Relaxed structures from a DFT study of the reaction Mo(CH2CHCH2)Cp(CO)2* → Mo(cyclo[CCHCHCHCH])(CH2CHCH2)(CO)2* + H* on Mo(110) precovered with 11.4 O per nm²

They can include metastable forms and reference structures, such as a clean host or a free molecule. Learned potentials proposed many of the starting structures, and made any amorphous part.

A slab (Mo100O20), relaxed in rev-vdW-DF2 with the first 50 atoms held:
120
Lattice="13.6343 0 0 -4.5448 12.8545 0 0 0 25" pbc="T T F"
Mo 0 0 6
Mo 2.727 0 6
Mo 5.454 0 6
Mo 8.181 0 6
Mo 10.907 0 6
Mo -0.909 2.571 6
Mo 1.818 2.571 6
Mo 4.545 2.571 6
Mo 7.272 2.571 6
Mo 9.998 2.571 6
Mo -1.818 5.142 6
Mo 0.909 5.142 6
Mo 3.636 5.142 6
Mo 6.363 5.142 6
Mo 9.089 5.142 6
Mo -2.727 7.713 6
Mo 0 7.713 6
Mo 2.727 7.713 6
Mo 5.454 7.713 6
Mo 8.181 7.713 6
Mo -3.636 10.284 6
Mo -0.909 10.284 6
Mo 1.818 10.284 6
Mo 4.545 10.284 6
Mo 7.272 10.284 6
Mo 0.909 1.286 8.226
Mo 3.636 1.286 8.226
Mo 6.363 1.286 8.226
Mo 9.089 1.286 8.226
Mo 11.816 1.286 8.226
Mo 0 3.856 8.226
Mo 2.727 3.856 8.226
Mo 5.454 3.856 8.226
Mo 8.181 3.856 8.226
Mo 10.907 3.856 8.226
Mo -0.909 6.427 8.226
Mo 1.818 6.427 8.226
Mo 4.545 6.427 8.226
Mo 7.272 6.427 8.226
Mo 9.999 6.427 8.226
Mo -1.818 8.998 8.226
Mo 0.909 8.998 8.226
Mo 3.636 8.998 8.226
Mo 6.363 8.998 8.226
Mo 9.089 8.998 8.226
Mo -2.727 11.569 8.226
Mo 0 11.569 8.226
Mo 2.727 11.569 8.226
Mo 5.454 11.569 8.226
Mo 8.181 11.569 8.226
Mo 10.928 0.004 10.415
Mo 8.182 0.051 10.431
Mo 1.842 2.481 10.45
Mo 4.548 2.53 10.414
Mo 7.244 2.623 10.44
Mo 9.993 2.574 10.434
Mo 0.936 5.044 10.441
Mo 0.035 7.632 10.444
Mo 12.73 2.522 10.471
Mo 3.678 5.093 10.471
Mo 11.823 5.105 10.466
Mo 6.35 5.173 10.476
Mo 9.089 5.15 10.459
Mo -2.709 7.691 10.466
Mo 2.781 7.668 10.479
Mo 5.444 7.744 10.52
Mo 8.193 7.74 10.451
Mo -0.855 10.219 10.462
Mo -3.614 10.26 10.46
Mo 1.881 10.255 10.476
Mo 4.537 10.319 10.538
Mo 7.28 10.305 10.457
Mo -4.528 12.818 10.453
Mo -1.789 12.778 10.463
Mo 0.928 12.848 10.454
Mo 9.112 1.421 12.526
Mo 6.376 1.493 12.587
Mo 8.304 3.939 12.637
Mo 1.939 6.019 12.627
Mo 1.017 8.597 12.627
Mo 0.123 11.289 12.612
Mo 3.71 0.915 12.713
Mo 1.002 1.117 12.701
Mo 11.84 1.311 12.667
Mo 2.872 3.441 12.653
Mo 0.132 3.704 12.716
Mo 11.015 3.867 12.655
Mo -0.786 6.273 12.716
Mo 10.114 6.426 12.713
Mo 7.387 6.542 12.665
Mo -1.708 8.853 12.73
Mo 9.187 8.988 12.717
Mo 6.452 9.118 12.694
Mo -2.648 11.394 12.714
Mo 8.224 11.586 12.714
Mo 5.479 11.727 12.658
Mo 2.71 11.906 12.682
Mo 5.446 4.204 12.796
Mo 4.436 6.813 12.947
Mo 3.526 9.411 13.017
O 4.766 2.463 13.617
O 3.526 5.101 13.705
O 2.653 7.681 13.715
O 1.703 10.309 13.664
O 8.659 5.468 13.85
O 2.346 0.176 13.913
O 13.13 0.376 13.877
O 1.437 2.74 13.896
O 12.266 2.899 13.864
O 0.528 5.311 13.907
O 11.391 5.429 13.896
O 5.932 5.812 13.855
O -0.381 7.887 13.907
O 10.49 8.032 13.923
O 7.731 8.155 13.888
O -1.252 10.491 13.875
O 9.537 10.615 13.914
O 6.75 10.798 13.872
O 4.996 8.467 13.958
O 4.068 11.131 13.955
